DFT results

At the r2SCAN+rVV10 level, a rock-salt MgO supercell with 4 of its 16 Mg atoms replaced by Zn (one quasi-random cell, stress-free, space group Fmm2) (remark: not checked against measurements) shows a mean bond distance around Mg of 2.096 angstrom, a length of the shortest bond to any magnesium atom of 2.076 angstrom, an effective CN of Mg atoms of 6, a max. Mg displacement from ideal site of 0.00 angstrom, a mean bond distance around Zn of 2.124 angstrom and a length of the shortest bond to any zinc atom of 2.099 angstrom.